First-principles data

With DFT (r2SCAN), we obtain for Mn2Ir [Cmcm] an average volume per atom of 13.8 A^3/atom.
Calculations on cesium niobium oxide (Cs4NbO4) [I-4] with rev-vdW-DF2 yield a ρ of 3.80 g cm⁻³, an energy relative to competing phases of 84 meV atom⁻¹ and a DOS(EF) of 0.27 per eV per atom.
With r²SCAN's bands fitted to HSE06's (without spin-orbit coupling), we obtain for mercury cadmium sulfide (HgCd2S3) [Cc] (temperature: 300, bands: hse06, carriers: electrons, doping: 18) an Eg (HSE06) of the input bands of 1.49 eV.
Calculations on vanadium arsenide [Cmcm] with DFT (r2SCAN) yield an average volume per atom of 16.4 A^3/atom.
Calculations on silver cadmium tin telluride (Ag2CdSnTe4) [I-42m] with G0W0@r²SCAN yield a p-type Fermi surface complexity factor Nv*K* from G0W0 of 0.7, a hole mass mh at the G_0W_0 level (min. over directions) of 0.43 m0, a mh* (G0W0, heaviest direction) of 0.47 m0, an assured G₀W₀ valence-band complexity factor of 0.7 and an assured hole density-of-states effective mass (G0W0) of 0.36 m0.
With hybrid DFT (HSE06), we obtain for indium aluminum nitride (In2AlN3) [Cmc2_1] a computed smallest direct gap of 2.10 eV, a ρ of 6.12 g cm⁻³ and an energy relative to competing phases of 63 meV atom⁻¹.
Calculations on BaZnGeSe4 [Ama2] with hybrid DFT (HSE06) yield a HSE06 Fermi surface complexity factor for electrons of 1, a me* (HSE06, lightest direction) of 0.41 m0, a largest principal electron effective mass (HSE06) of 0.49 m0, a smallest HSE06-calculated vertical energy difference between the electron band and the next band near the CB edge of 0.80 eV, an assured electron Fermi-surface complexity factor Nv*K* at the HSE06 level of 1 and an assured m*_DOS,e (HSE06) of 0.43 m0.
Calculations on the (110) facet of BaGe6N8 [Imm2] with DFT (r2SCAN) yield a surface formation energy of 1.52 J m-2.
Calculations on scandium iron silicide (ScFe4Si2) [Pnnm] with DFT (r2SCAN) yield a bulk modulus K of 139 GPa.
With r²SCAN+U, we obtain for gold chromium oxide (AuCrO4) [P-1] (remark: without scattering by spins) an a-axis lattice thermal conductivity κ_lat at 300 K (r2SCAN+U, phonon BTE) of 10.02 W/m·K, a lattice contribution to the thermal conductivity along b at 300 K (Peierls–Boltzmann equation, r2SCAN with a Hubbard U correction) of 11.67 W/m·K, a κph ∥ c (300 K, BTE, r2SCAN with Hubbard U) of 10.23 W/m·K, a largest eigenvalue of κ_lat (r2SCAN+U, phonon BTE, T = 300 K) of 15.08 W/m·K and a κl,avg (300 K, isotopically pure, BTE, r²SCAN+U) of 11.38 W/m·K.
Calculations on Zn2TeSe [R3m] with hybrid DFT (HSE06) yield a computed energy band gap of 1.51 eV. Experimentally, ZnSe0.5Te0.5 (alloy, F-43m) has a band gap of 2.12 eV.
Calculations on neodymium orthoborate [P-1] with DFT (r2SCAN) yield a formation energy from the elements of -3.29 eV/atom.
Calculations on TaWB [Cmcm] with DFT (r2SCAN) yield a spectral bandwidth of optical hyperbolicity of 0.00 eV, a chroma C* of 2, a CIELAB L* of 77, an a* (+ red, − green) of 1, a CIE b* of 2 and a smallest eigenvalue of the plasma frequency tensor of 4.51 eV.
With hybrid DFT (HSE06), we obtain for CaNdAlO4 [I4mm] a HSE06 lattice thermal conductivity in the a direction at 300 K from the phonon BTE of 7.42 W/m·K, a κL along b at 300 K (BTE, HSE06) of 7.42 W/m·K, a HSE06 lattice thermal conductivity κ_lat in the c direction at 300 K from the phonon Boltzmann equation of 5.47 W/m·K, a thermal-conductivity-weighted median phonon mean free path at 300 K from HSE06 BTE calculations of 21.5 nm, an average isotopically pure lattice thermal conductivity at 300 K (BTE, HSE06) of 6.80 W/m·K and a four-phonon scattering fraction for heat-carrying phonons at 300 K (BTE, HSE06) of 10.3 %.
With DD-RSH-CAM, we obtain for magnesium cyanamide [R-3m] a computed energy band gap of 6.73 eV.
With DFT (r2SCAN), we obtain for TaW7 intermetallic [P4/mmm] a spectral bandwidth of optical hyperbolicity of 0.00 eV, a chroma C* of 3, a CIELAB L* of 79, an a* (+ red, − green) of 2, a CIE b* of 2 and a smallest eigenvalue of the plasma frequency tensor of 6.31 eV.
With r²SCAN+rVV10, we obtain for Cu3Au-type Pt3Sn a ρ of 18.08 g cm⁻³, an energy relative to competing phases of -62 meV atom⁻¹, a cohesive energy per atom of 5.81 eV/atom and a DOS(EF) of 0.30 per eV per atom.
With r²SCAN+rVV10, we obtain for Bi2(SeO3)2(SeO4) [C2/c] a formation energy from the elements of -1.06 eV/atom.
With r²SCAN0, we obtain for barium gallium oxide (Ba3Ga4O9) [P-1] a computed smallest direct gap of 5.85 eV, a ρ of 5.24 g cm⁻³ and an energy relative to competing phases of -19 meV atom⁻¹.
With DFT (r2SCAN), we obtain for the (110) facet of Sc4CS2 [Cmmm] a surface formation energy of 1.22 J m-2.
With DFT (r2SCAN), we obtain for MgCd2Se3 [Cc] a magnetization M of 0.00 μB/atom.
With DFT (r2SCAN), we obtain for platinum antimonide (Pt7Sb) [Fm-3m] a rigidity modulus of 33 GPa and a modulus of elasticity of 94 GPa.
Calculations on MgZn2S3 [Cmc21] with B3LYP, of the electrons alone, at long wavelengths yield a birefringence of 0.022 and an optical index n of 2.143.
With DFT (r2SCAN), we obtain for C2N2 [Pbca] a ρ of 1.23 g cm⁻³, an energy relative to competing phases of 736 meV atom⁻¹ and a cohesive energy per atom of 5.47 eV/atom.